LaGaIn2O6 [R-3, #148] by HSE06 hybrid DFT -> theoretical E_gap 4.14 eV
ordered Cs0.5K0.5CdAs0.25P0.75 [Cm, #8], at 0.5 GPa by CHGNet 0.3.0 (machine-learned potential) -> mean atomic volume 31.3 Å^3/atom
KRhF6 [R-3, #148], at 5 GPa by MS0 -> largest local magnetic moment (spin contribution) 1.224 Bohr magnetons
ordered Sn0.25Ge0.75O [R3, #146] by r2SCAN meta-GGA -> mean atomic volume 15.4 Å^3/atom